Calculated properties

crystal, symmetry, case, functional, remark, result, expt.
HFeSe2(010) surface, "Pnnm, orthorhombic", film 5.9 angstroms in thickness, PET-OMat-S (machine-learned potential), -, surface energy 0.23 J/m^2, -
Heusler TiCo2Sn, Fm-3m, "neutral Sn-on-Co antisite, 32-atom cell, from the pure elements", MACE-MPA-0 (machine-learned potential), -, E_f 3.57 eV, -
Pt2SSe3, "P3m1, trigonal", "Sb_Se center (site 1 of 6), 1 out of 18", PBE+D3(BJ), "doubtful: the average over energy may be far from the value at the Fermi level itself, and can even change the other way", density of states within about 0.4 eV of the Fermi energy 0.233 states/eV per atom, -
Si3P4, "I-43d, cubic", "V_P⁰ center, periodic cell with 28 atoms", PBEsol, "doubtful: the average over energy may be far from the value at the Fermi level itself, and can even change the other way", density of states within about 0.4 eV of the Fermi energy 0.314 states/eV per atom, -
CuNi3, Pm-3m, "(111) surface, 8.1 Å film", r2SCAN, doubtful, net magnetization 0.47 Bohr magnetons per atom, -
SnO2 (tin oxide), "I-4, tetragonal", "(100) face, film 10.0 angstroms in thickness", LDA, -, ionization potential (IP) 8.27 eV, SnO2 (P42/mnm): ionisation energy = 8.6 eV
Mg6AsP3, "R-3m, rhombohedral", -, PBEsol, doubtful, average ε∞ 8.671; zero-frequency electronic refractive index (directional average) 2.945, -
Ca12Bi2PSb3O3, "Fmm2, orthorhombic", -, SevenNet-0+D3(BJ) (machine-learned potential), -, incompressibility 48 GPa, -